compound & space group & case & method & remark & maximum atomic displacement in the host lattice [angstrom] \\
\hline
La2Te5 & Cmcm & neutral La interstitial, 28-atom cell & r²SCAN+D3(BJ) & - & 1.208 \\
La2RuIrP2O2 & P-4m2 & neutral N interstitial, 32-atom cell & r2SCAN & - & 0.158 \\
Li2TiN2 & P-3m1 & neutral O interstitial, 45-atom cell & r2SCAN & - & 0.137 \\
Ti$_4$CoBi$_2$ & C2/c, #15 & V$_\text{Ti}$ (q = 0) center, 28-atom host supercell & r2SCAN & - & 0.134 \\
Hf$_2$TiPt$_9$ & P4/mmm, #123 & N$_\text{i}$ (q = 0) center, 24-atom host supercell & r2SCAN & - & 0.211 \\
Cs$_2$PdTeO$_6$ & P$\bar{3}$m1, #164 & Kr$_\text{i}$ (q = 0) center, 30-atom host supercell & r2SCAN & - & 0.784 \\
Y$_8$PSe$_4$S$_3$ & R$\bar{3}$m, #166 & C$_\text{i}$ (q = 0) center, 32-atom host supercell & r2SCAN & - & 0.498 \\
In2Ga2P3As & Fmm2 & neutral O interstitial, 32-atom cell & r2SCAN & - & 0.433 \\
KGeVCl6 & P312 & neutral Cl interstitial, 27-atom cell & r2SCAN & - & 0.749 \\
K2NaRhH6 & P-3m1 & neutral K interstitial, 30-atom cell & r2SCAN & - & 2.116 \\
InHS & P$\bar{1}$, #2 & Li$_\text{i}$ (q = 0) center, 24-atom host supercell & rVV10 & - & 0.693 \\
manganese tungsten oxide & Cmcm, #63 & neutral $\mathrm{O_{i}}$ defect, cell size N$_{atoms}$ = 36 & HSE06 & not the ground state; doubtful: the result may have an error that comes from the set-up or the analysis & 2.391 \\
Ca8N4Se & I-4m2 & neutral Ca interstitial, 26-atom cell & r2SCAN & - & 2.121 \\
In2AlPAs2 & P1 & neutral As interstitial, 24-atom cell & PBEsol & - & 1.263 \\
Sr$_3$PtPd$_8$ & C2/m, #12 & Sr$_\text{i}$ (q = 0) center, 36-atom host supercell & r2SCAN & - & 1.330 \\
ordered Sn$_{0.2}$Ge$_{0.4}$Si$_{0.4}$ & Imm2, #44 & Ge$_\text{i}$ (q = 0) center, 30-atom host supercell & r2SCAN & - & 0.231 \\
Sc$_4$Pt$_2$AuAg & R$\bar{3}$m, #166 & H$_\text{i}$ (q = 0) center, 32-atom host supercell & r2SCAN & - & 0.257 \\
MgLa$_2$MoO$_6$ & R$\bar{3}$, #148 & V$_\text{O}$ (q = 0) center, 30-atom host supercell & r2SCAN & - & 0.409 \\
AlB$_4$N$_5$ & I$\bar{4}$, #82 & O$_\text{i}$ (q = 0) center, 30-atom host supercell & HSE06 & - & 0.541 \\
ordered PbS$_{0.75}$Se$_{0.25}$ & Cmmm, #65 & O$_\text{i}$ (q = 0) center, 32-atom host supercell & r2SCAN & - & 0.534 \\
RuBr$_3$ & P6$_3$/mcm, #193 & Br$_\text{i}$ (q = 0) center, 24-atom host supercell & r²SCAN+rVV10 & - & 1.766 \\
BaLa$_2$RuO$_6$ & R$\bar{3}$, #148 & H$_\text{i}$ (q = 0) center, 40-atom host supercell & HSE06 & - & 0.499 \\
In$_3$GaAl$_3$P$_7$ & Imm2, #44 & Li$_\text{i}$ (q = 0) center, 28-atom host supercell & r2SCAN & - & 0.098 \\
Nb$_{14}$WZn & P4/mmm, #123 & H$_\text{i}$ (q = 0) center, 32-atom host supercell & r2SCAN & - & 0.071 \\
Mg5Zn3 & P63/mcm & neutral He interstitial, 32-atom cell & r2SCAN & - & 0.218 \\
TiMoS$_3$Se & R3m, #160 & O$_\text{i}$ (q = 0) center, 24-atom host supercell & rev-vdW-DF2 & doubtful: a label or description may not fit the structure that was computed & 0.698 \\
Sc$_2$Ru$_3$Ni & R$\bar{3}$m, #166 & O$_\text{i}$ (q = 0) center, 24-atom host supercell & r2SCAN & - & 0.212 \\
GaB$_3$N$_2$P$_2$ & Cm, #8 & V$_\text{P}$ (q = 0) center (next to 2 B), 32-atom host supercell & r²SCAN+rVV10 & - & 0.368 \\
La$_2$Ir & P$\bar{3}$m1, #164 & La$_\text{i}$ (q = 0) center, 27-atom host supercell & r2SCAN & - & 3.219 \\
SrCuTaS$_4$ & P2$_1$/m, #11 & V$_\text{S}$ (q = 0) center (site 2 of 3), 28-atom host supercell & PBEsol & - & 0.357 \\
MgZn$_5$SeTe$_5$ & P3m1, #156 & Mg$_\text{i}$ (q = 0) center, 36-atom host supercell & PBEsol & - & 0.795 \\
BaO$_{6}$PdSb & P312, #149 & neutral hydrogen at an interstitial site, 27-atom cell & r2SCAN & - & 0.333 \\